Calculated properties

| Formula | Symmetry | Theory | Result |
|---|---|---|---|
| barium zincate (BaZnO2) | No. 152 | r²SCANh | ion-clamped dielectric constant 3.68; min. optical phonon freq. (Γ point) 77 cm^-1; highest zone-centre phonon wavenumber with the longitudinal-optical (LO) correction 641 cm^-1 |
| RbNbO8P2 | No. 14 | r²SCAN | ion-clamped dielectric constant 2.73; min. optical phonon freq. (Γ point) 27 cm^-1; highest zone-centre phonon wavenumber with the longitudinal-optical (LO) correction 1316 cm^-1 |
| ordered Mg0.25Zn0.75Se | No. 121 | HSEsol | ion-clamped dielectric constant 5.63; min. optical phonon freq. (Γ point) 73 cm^-1; highest zone-centre phonon wavenumber with the longitudinal-optical (LO) correction 318 cm^-1 |
| Si2CN4 | No. 41 | HSE06 | ion-clamped dielectric constant 3.27; min. optical phonon freq. (Γ point) 104 cm^-1; highest zone-centre phonon wavenumber with the longitudinal-optical (LO) correction 2515 cm^-1 |
| VMg2O3 | No. 164 | HSE06, on the structure from r²SCAN+U | ion-clamped dielectric constant 3.73 |
| lanthanum oxytelluride (La2O2Te) | No. 139 | r²SCAN | ion-clamped dielectric constant 6.18; min. optical phonon freq. (Γ point) 72 cm^-1; highest zone-centre phonon wavenumber with the longitudinal-optical (LO) correction 522 cm^-1; wavenumber of the lowest infrared-active vibration 72 cm^-1; zero-frequency birefringence 0.84 |
| Bi2Ba5O2 | No. 123 | r²SCAN | ion-clamped dielectric constant 8.31; min. optical phonon freq. (Γ point) 40 cm^-1; highest zone-centre phonon wavenumber with the longitudinal-optical (LO) correction 351 cm^-1; wavenumber of the lowest infrared-active vibration 40 cm^-1; zero-frequency birefringence 2.30 |
| Fe11O12 | No. 2 | HSE06, on the structure from r²SCAN+U | ion-clamped dielectric constant 5.71 |